crystal & symmetry & functional & result \\
\hline
BiPd$_{2}$ZrS$_{6}$ & P2$_{1}$/m, monoclinic & r2SCAN+rVV10 & formation energy -0.80 eV per atom \\
sodium aluminum dioxide (NaAlO$_{2}$) & I$\bar{4}$2d, tetragonal & HSE06 & calculated least direct gap 6.16 eV \\